DFT results

Task: estimate the ωB97M-V//ωB97X-D3(BJ) result for the gas-phase dissociation IrMeCl2⁻ → IrMeCl⁻ (rearranged) + Cl (remark: not checked against measurements; unsure, as CCSD(T) disagrees; a ground state's spin is unsure).
Answer: 0 K dissociation energy 4.15 eV

Q: What does ωB97X-D3(BJ) give for gaseous GaHI2⁻ (doublet, anion of: hydridodiiodogallium)?
A: The d(Ga–H) is 1.606 Å, the central atom–ligand distance d(Ga–I) is 2.621 Å, the H–Ga–I angle is 107 deg and the I-Ga-I bond angle is 107 deg.

Q: What does r2SCAN+rVV10//rev-vdW-DF2 give for the reaction NH3* + Cl* → NH2* + HCl* on the Al/Sc-terminated Al3Sc(111) surface (remark: the same calculation in rev-vdW-DF2 missed its lab check)?
A: The ETS − EIS, with the reactants adsorbed separately as the initial state is 1.57 eV.

Task: estimate the ωB97M-V/SMD//B3LYP-D4 with no outer waters result for the aqueous conversion of [Hf(C2H3O2)(OH)3(H2O)2] (distorted octahedral, singlet, ligand bound by 1 carboxyl O) to [Hf(C2H3O2)(OH)3(H2O)2] (pentagonal bipyramidal, singlet, ligand bound by 2 carboxyl O) (ligand, in any protonation state: acetate) (remark: not checked against measurements).
Answer: standard ΔG at 25 °C 6.2 kJ/mol

Task: estimate the r²SCAN result for the Ti-C pair (Ti on Al's site and interstitial C) in tetragonal Al2Cu (I4/mcm) (θ phase structure, 96-site supercell, 4.03 Å apart, sharing no host neighbours, C beside 4 Al) (remark: not checked against measurements; the interaction reaches far, so further shells and periodic images may matter).
Answer: Eb (positive if bound) -0.281 eV

Task: estimate the RPBE//rev-vdW-DF2 result for the reaction NH3* + I* → NH2* + HI* on Ru/Si-terminated CsCl-type RuSi(110).
Answer: ETS − EIS, with the reactants adsorbed separately as the initial state 1.97 eV

Task: estimate the PBE0-D3(BJ)//ωB97X-D3(BJ) result for the reactant complex of the gas-phase protolysis WCl5 + (CH3)3CNH2 → W((CH3)3CNH)Cl4 + HCl (doublet) (remark: not checked against measurements; strong spin-orbit coupling is left out).
Answer: enthalpy change from the free reactants at 298 K -128.1 kJ/mol

Task: estimate the r²SCAN result for an O atom (bonded to 1 In and 2 Zn; to 1 In and 3 Zn without the defect; 2.52 Å from the defect) at an O vacancy holding one H (charge +1; as H on metal; the missing O was bonded to 2 In and 2 Zn; nearest metals In at 1.9 Å, Zn at 2.5 Å, In at 2.6 Å, Zn at 3.0 Å and Zn at 3.4 Å) in amorphous 1:1:2 indium-gallium-zinc oxide (remark: such values missed their lab check; a learned potential made the glass).
Answer: ¹⁷O quadrupole coupling constant (C_Q) 3.79 MHz and quadrupolar asymmetry parameter ηQ 0.71

Q: What does r²SCAN give for interstitial Zn in H-free amorphous SiOC at 9% C (Fermi level at mid-gap) (remark: not checked against measurements; the glass is a bond-switching model; no lower charge was tried)?
A: The most stable charge state is 0.00 e.

Task: estimate the transition-state theory on rev-vdW-DF2//r2SCAN+rVV10 result for the reaction C2H2(g) → C2H2* (addition to dangling bonds; one C atom bonds to each site) at neighbouring atoms of two dimers in one row (bare Si and bare Si) on clean Si(001)-2×1 (2.36 nm² cell) (remark: r2SCAN+rVV10 missed its lab check on barriers; a barrierless path may exist; a higher saddle may lie on the way; a state with two lone dangling bonds may have a lower, spin-polarized form; other bonds change too; the saddle may be that of another motion).
Answer: log10(rate/s⁻¹) per free site from the gas at 1 Torr, 1000 °C 4.6, lg(k/s⁻¹), path start → TS, at 400 °C 9.2, lg(k/s⁻¹), path start → TS, at 600 °C 10.3, lg(k/s⁻¹), path start → TS, at 800 °C 10.9 and lg(k/s⁻¹), path start → TS, at 1000 °C 11.4

Task: estimate the B2GP-PLYP-D3(BJ)//ωB97X-D3(BJ) result for the gas-phase dissociative ionization e⁻ + WO(OMe)2 → W(OMe)2⁺ + O + 2 e⁻ (remark: not checked against measurements).
Answer: Eth (thermochemical, 0 K) 14.08 eV

Q: What does ωB97M-V//r2SCAN+rVV10 give for tricarbonyl(2,3-dimethylbutadiene)ruthenium adsorbed on a full inhibitor layer of butanal (bound by butanal → C4H8O*; 0.9 per nm²) on a-Si3N4 surface bearing 4.3 NH2 groups and 4.3 NH groups per nm² (1.16 nm² cell) (remark: not checked against measurements; one patch of a glass that a learned potential made; the slab has a lower form)?
A: The E_ads of the molecule (negative = bound) is -0.86 eV.

Task: estimate the r²SCAN result for an In atom (bonded to 6 O and 1 H; to 6 O without the defect; 1.98 Å from the defect) at interstitial H (charge -1; as H on metal; nearest metals Zn at 1.6 Å, In at 2.0 Å, In at 2.4 Å, Zn at 2.8 Å and Ga at 3.7 Å) in amorphous 2:1:1 indium-gallium-zinc oxide (remark: such values missed their lab check, which had only other elements; a learned potential made the glass; usually not the lowest form at this charge; includes a lasting rearrangement of the glass).
Answer: ¹¹⁵In nuclear quadrupole coupling constant (C_Q) 146 MHz and quadrupolar asymmetry parameter ηQ 0.59

Q: What does PBEsol on r2SCAN geometries give for amorphous WN with one W atom replaced by Bi (mean over sites) (remark: not checked against measurements; a learned potential made the glass; only 1 site gave a value; sites were chosen for an easy hop of the host's atom)?
A: The energy barrier for hopping into an adjacent W vacancy is 0.76 eV.

Q: What does rev-vdW-DF2 give for Rh(CF3C(O)CC(CF3)O)(CO)2* on Rh(211)?
A: The intra-adsorbate Rh–O bond length is 2.18 Å and the largest C-F bond length inside the adsorbate is 1.36 Å.

Task: estimate the LAK on r2SCAN geometries result for an O atom (bonded to 2 In, 1 Ga and 1 Zn at 1.90 to 2.27 Å) (the higher in coupling of 2 such) in a-InGaZnO4 (cooling rate 3 K/ps) (defect-free, quenched sample 8) (remark: such values missed their lab check; a learned potential made the glass).
Answer: ¹⁷O quadrupole coupling constant (C_Q) -1.30 MHz